InGaZnO4 (amorphous), O atom (bonded to 2 In, 1 Ga and 1 Zn; 2.73 Å from the defect) at interstitial H (charge -1; as H on metal; nearest metals Zn at 1.7 Å, In at 1.8 Å, Zn at 2.8 Å, In at 2.8 Å and Ga at 2.9 Å)
functional: LAK on r2SCAN geometries
remark: such values missed their lab check; a learned potential made the glass; usually not the lowest form at this charge
¹⁷O C_Q: -1.68 MHz

amorphous In-Ga-Zn oxide (In:Ga:Zn = 4:2:3), O atom (bonded to 2 In and 2 Zn; 3.43 Å from the defect) at interstitial H (charge -1; as H on metal; nearest metals In at 1.8 Å, Zn at 2.3 Å, In at 2.8 Å, Zn at 3.0 Å and Zn at 3.1 Å)
functional: HSE06 on r2SCAN geometries
remark: such values missed their lab check; a learned potential made the glass; usually not the lowest form at this charge
¹⁷O C_Q: 2.31 MHz